At the HSE06@PBE level, ordered Cd0.25Mg0.75S0.75Te0.25 (P3m1) shows a calculated energy band gap of 1.74 eV.
At the r²SCAN level, Al3NPSb (Cm) shows a density of states N(E) averaged over approximately EF ± 0.2 eV of 0.131 states/eV per atom.
At the rVV10 level, CrSe2 (P-3m1) (+3% uniaxial strain along [11-20], other dimensions held) shows a net magnetic moment μ of 0.75 Bohr magnetons per atom.
At the PBEsol level, GaIn2Li4As (R-3m) (-0.8% uniaxial strain along [11-20]) shows a calculated energy band gap of 0.00 eV.
According to PW91, InSn4 (Ccce) has a density of states N(E) averaged over approximately EF ± 0.2 eV of 0.523 states/eV per atom.
According to SevenNet-l3i5 (machine-learned potential), Sr2AsNbO6 (P4/mmm) has an elastic modulus C44 of 51.02 GPa.
According to PBEsol, SnGeO4 (Cmmm) (-2% biaxial strain in the (001) plane) (remark: doubtful) has an ε∞ (isotropic average) of 4.546.
At the vdW-DF-C09 level, ordered AlAs0.875Sb0.125 (Pm) (remark: doubtful) shows an average electron effective mass of 0.20 m₀.
According to GFN1-xTB (tight binding), a sheet of MoWS4 (+1.5% biaxial strain in its plane) (remark: without LO-TO splitting) has a highest-frequency Γ mode without LO–TO splitting of 423 cm⁻¹.
According to r²SCAN, SnTiBa2O6 (P4/mmm) (+3% biaxial strain in the (001) plane, other dimensions held) has an avg. NN distance rNN of 2.210 Å, a shortest O–neighbor distance in the first coordination shell of 1.954 Å and a largest O–ligand distance in the first coordination shell of 2.103 Å.
At the HSE06 level, ordered Hf0.5Ti0.5O2 (Pmc21) shows a calculated energy band gap of 4.29 eV. Experiment gives Hf0.5Ti0.5O2 (orthorhombic, Pbcn) an optical gap of 3.42 eV (film, as deposited, indirect allowed transition, XPS Hf:Ti 0.48:0.52, optical absorption).
According to PBE0, AsTaO4 (Pnna) has a calculated energy band gap of 4.98 eV.